Computed values

At the rev-vdW-DF2//r²SCAN+rVV10 level, the reaction O-H* + Hf(MeCp)2Me(OMe) → O-Hf(MeCp)2(OMe)* + CH4 (Hf(MeCp)2Me(OMe) = methoxo(methyl)bis(methylcyclopentadienyl)hafnium) at a full inhibitor layer of acetic acid (bound by AcOH + OH* → C2H3O2* + H2O; 3.4 per nm²) on amorphous SiO2 with 4.1 OH per nm² (1.45 nm² cell) (remark: not checked against measurements; one patch of a glass that a learned potential made; the slab has a lower form) shows a ΔE‡ relative to the separated reactants of 0.97 eV, an activation energy Ea referenced to the adsorbed state of 1.73 eV and a transition-state destabilization by the inhibitor (positive if raised), inhibited minus uninhibited surface at their respective best sites of 1.69 eV.
At the r²SCAN+rVV10 level, CH3F adsorbed on hydroxylated monoclinic ZrO2(-111) with 4.5 × 10¹⁴ bridging OH per cm² (molecular adsorption, coverage 0.75 nm⁻²) shows a surface distortion energy of 0.06 eV, an adsorbate deformation energy of 0.02 eV, an interaction energy (E_int) of the distorted fragments, adsorbate and surface of -0.72 eV, an Ec^nl contribution to E_ads of -0.18 eV, an adsorption-induced change in zero-point energy of 0.04 eV and a highest harmonic vibrational frequency of the adsorbate of 3164 1/cm.
According to r²SCAN+rVV10, a free-standing (101) slab of tetragonal (P42/nmc) HfO2 with 5 cation layers (indices for (a, b, c) = (3.6, 3.6, 5.2) Å, 2 H2O(ads) per 45 Å² on each side) (remark: not checked against measurements; it may have no barrier to the lower form; only metastable) has an average bond distance in metal layer 1 counting inward from the surface (mean of top and bottom) of 2.113 Å, an average bond distance in metal layer 2 counting inward from the surface (mean of top and bottom) of 2.125 Å and an average bond distance in metal layer 3 counting inward from the surface (mean of top and bottom) of 2.140 Å.
According to PBE0-D3(BJ)/SMD//B3LYP-D4, the aqueous cleavage of the Si-O bond of Si(OSi(OH)3)(OH)2-OSi(OH)3 (a cluster model of SiO2) by HF (associative attack at 1 molar etchant, with 3 more water molecules included explicitly) (remark: this method missed its lab check; the change with temperature is unreliable) has a log10 of the per-bond transition state theory rate in s⁻¹ at 80 °C in 1 M etchant of 3.5.
According to PBE0-D4//rev-vdW-DF2, crystalline Hf(BH4)4 (molecular crystal, P-43m, Z = 1 per primitive cell, hypothetical packing taken from the Zr analogue) (remark: the same calculation in rev-vdW-DF2 missed its lab check on differences between like compounds; the crystal has an imaginary mode) has a static sublimation energy without vibrational contributions of 50.6 kJ/mol, an enthalpy of sublimation at 298 K of 46.3 kJ/mol and a D4 London dispersion contribution to the sublimation energy (no vibrations) of 59.7 kJ/mol.
At the scalar-relativistic Hartree-Fock level, a pair of neutral Ca and Ag atoms in vacuum (zero of energy at infinitely separated atoms, lowest electronic state obtained) (remark: not checked against measurements) shows an interaction potential at an internuclear distance of 1.2 Å of 57.97 eV, an interaction potential at an internuclear distance of 1.3 Å of 39.49 eV, an interaction potential at an internuclear distance of 1.4 Å of 27.21 eV, an interaction potential at an internuclear distance of 1.5 Å of 18.85 eV, an interaction potential at an internuclear distance of 1.6 Å of 13.19 eV and an interaction potential at an internuclear distance of 1.8 Å of 6.628 eV.
At the r²SCAN+rVV10 level, ClF3(ads) on surface-fluorinated wurtzite-structure ZnO(10-10) with 11.9 F per 100 Å² (molecular adsorption, coverage 0.75 nm⁻²) (remark: the surface is metastable, as it has a lower form; at best metastable, as a reacted form is lower in r2SCAN+rVV10) shows an adsorbate net charge from Bader analysis of -0.08 e and a vacuum level shift upon adsorption of -0.42 eV.
At the ωB97M-V//ωB97X-D3(BJ) level, dissociative electron attachment to gas-phase SbHBr2 yielding SbBr2⁻ + H (remark: not checked against measurements; a ground state's spin is unsure) shows a thermodynamic threshold energy at 0 K of 0.59 eV.
At the HSE06 on r²SCAN geometries level, an O atom (bonded to 2 In and 1 Ga at 1.86 to 2.10 Å) (the higher in coupling of 2 such) in low-density amorphous InGaZnO4 (5.53 g/cm³) (sample 7, generated by quenching, no defect introduced) (remark: such values missed their lab check; a learned potential made the glass) shows a C_Q(¹⁷O) of 6.92 MHz.
According to HSE06, a missing Si atom close to the Si3N4/Si(001) heterointerface (in the silicon, 3.8 Å away from interface 1) (remark: one site in one model; the defect moves or rebonds away from this site; includes a wider rearrangement of the stack; this method missed its lab check) has a +2/0 trap level above the silicon valence band edge of 0.15 eV.
At the HSE06 level, H on S's site in 3R-MoS2 (R3m) (on the 3a site with 3 Mo neighbours at a mean 2.40 Å) (remark: this method missed its lab check on levels) shows an emission FWHM at 300 K for electron capture in charge state 0 of 0.18 eV.
At the PBE0-D3(BJ) level, the gas-phase reaction ZrCl(NMe2)3 → ZrCl(NMe2)2 + NMe2 shows a length of the Zr-N bond to the dissociating ligand before dissociation of 2.021 Å, a total Wiberg-Mayer bond order to the dissociating ligand of 1.03, a k_rel (relaxed force constant) of the bond undergoing dissociation of 305 N/m, a Bader fragment charge of the leaving ligand before dissociation of -0.55 e and a De to unrelaxed fragments of 402 kJ/mol.
According to PBEsol ΔSCF on r²SCAN geometries, a P-for-Si substitution next to C on the Si site in 4H-silicon carbide (4H polytype, charge +1, on the Si site with 4 C at 1.88 to 1.89 Å, atom: C with 4 C at 1.66 to 1.72 Å, part of the defect) (remark: such values missed their lab check) has a C 1s binding energy minus its site-averaged value in the defect-free lattice of 3.74 eV.
According to r²SCAN with HSE06 band edges, a substitutional Se atom in Ge (germanium) (remark: an unsure finite-size correction; this method missed its lab check on levels) has a ZPL position for hole capture by a center of charge 0 of 0.52 eV.
At the optB88-vdW//rev-vdW-DF2 level, the reaction SiF2I* → SiF2* + I* on Si/Ti-terminated C54-TiSi2(131) (axes a < b < c) (remark: not checked against measurements) shows a reaction energy E_rxn, non-interacting separate adsorbates of -0.44 eV.
At the r²SCAN level, 3C-SiC (F-43m) with Ga on 6.25% of the Si sites (3.0×10²¹ cm⁻³) (periodic array of neutral dopants, at the undoped r2SCAN lattice, no spin-orbit coupling) (remark: not checked against measurements) shows a dopant-induced energy shift of the lowest-lying state split from the valence-band edge of -0.743 eV, a spectral weight of the lowest sublevel of the split valence band edge of 10 %, an energy shift upon doping of the second-lowest component of the split valence band maximum of 0.192 eV and a spectral weight of the second-lowest sublevel of the split valence band edge of 87 %.
At the DD-r²SCAN level, an Y-for-Ti substitution in anatase (titanium dioxide) (ground-state structure at each charge state q) (remark: not checked against measurements) shows a V_rel (q = -1, EF = VBM) of 15.4 Å³, a relaxation volume in charge state -1 with the Fermi level at the conduction band minimum of 15.7 Å³, a strain derivative of the defect formation energy, dE_f/dε, for biaxial tension in the (001) plane, q = -1, EF at the VBM of -182 meV/% and a strain derivative of the defect formation energy under uniaxial tension along [100], charge state -1, Fermi level at the VBM of -73 meV/%.
At the TASK on r²SCAN geometries level, SiGe (F-43m) with Tl on 3.12% of the Ge sites (7.3×10²⁰ cm⁻³) (ordered alloy, periodic array of neutral dopants, at the undoped r2SCAN lattice, no spin-orbit coupling) (remark: not checked against measurements) shows an energy difference between the valence band edge and the Fermi level (Ev − EF) of 0.303 eV and a Fermi level position below the conduction band minimum of 1.256 eV.
According to r²SCAN, the O atom (of those within 4 Å) whose 1s level changes most at interstitial H (charge -1) in amorphous phase of In-Ga-Zn-O with 3:1:1 cation stoichiometry (remark: such values missed their lab check; a learned potential made the glass; most sites include a lasting rearrangement of the glass; most sites probably have a lower form) has a mean absolute ¹⁷O NQCC (C_Q) of 16 oxygen sites of 3.78 MHz, a smallest absolute ¹⁷O quadrupole coupling constant C_Q among 16 sites of 1.99 MHz, an unsigned ¹⁷O QCC (C_Q), max. over 16 sites of 5.06 MHz and a ¹⁷O NQCC (C_Q) magnitude scatter (1σ, N = 16 sites) of 1.06 MHz.
According to HSE06 on r²SCAN geometries, a Ga atom (bonded to 4 O; 3.03 Å from the defect) at an O vacancy (charge +2; the missing O was bonded to 2 In and 1 Ga; nearest metals Ga at 2.1 Å, In at 2.4 Å, In at 2.7 Å, Ga at 3.0 Å and Ga at 3.4 Å) in amorphous In-Ga oxide (In:Ga = 1:2) (remark: such values missed their lab check; a learned potential made the glass) has a C_Q(⁷¹Ga) of 10.8 MHz.
At the r²SCAN level, glide on (001) with slip vector 1/2[110] in AlP (aluminum phosphide) (F-43m, no. 216) (interplanar spacing 1.37 Å at the slip plane) (remark: not checked against measurements) shows an unstable stacking fault energy γ_usf with relaxation only normal to the slip plane of 2790 mJ/m², a fraction of the full slip at which the generalized stacking fault energy peaks, relaxed only along the normal of 0.5 and a theoretical shear strength from the maximum slope of the γ-surface slip path, with relaxation only perpendicular to the slip plane of 25.44 GPa.
At the PBEsol + Boltzmann transport with a constant mean free path level, La3Pt4Zn4 (Immm) (r2SCAN structure, axes a < b < c) (remark: not checked against measurements) shows a transverse Lorentz-force magnetoresistance Δρ/ρ (mean over three axes, B × MFP = 100 T nm) of 3.0 %, a transverse Lorentz-force magnetoresistance Δρ/ρ (mean over three axes, B × MFP = 1000 T nm) of 63 %, an ordinary (orbital) longitudinal magnetoresistance averaged over three axes at a field–mean-free-path product of 100 T nm of 1.6 % and an ordinary (orbital) longitudinal magnetoresistance averaged over three axes at a field–mean-free-path product of 1000 T nm of 22 %.
According to harmonic transition-state theory on r²SCAN+rVV10//rev-vdW-DF2, the reaction Mo(C6H6)(CO)3* → Mo(cyclo[CCHCHCHCHCH])(CO)3* + H* on Mo(110) precovered with 11.4 O per nm² (slab area 1.75 × 10⁻¹⁴ cm² per cell) (remark: the same calculation in rev-vdW-DF2 missed its lab check on clean surfaces' barriers; the layer has a lower arrangement that the search missed; the layer rearranges into a higher form than its reference, and a lower one may exist) has a log10 of the reverse rate coefficient in s⁻¹ per surface site at 300 °C, for unit coverages of the reacting species of 0.7 and a log10 γ (reaction probability per gas-phase collision with the surface, no blocking by the layer, 300 °C) of -2.5.
At the ωB97X-D3(BJ) level, gaseous SiEtF3⁻ (doublet, anion of: ethyltrifluorosilane) (remark: the ion is at best metastable) shows a silicon–carbon distance (centre to ligand) of 1.906 Å, a minimum Si–F distance between central atom and ligand of 1.654 Å, a longest center-to-ligand Si–F distance of 1.712 Å, a smallest carbon–silicon–fluorine angle of 96 °, a maximum C-Si-F angle of 105 ° and a smallest fluorine–silicon–fluorine angle of 94 °.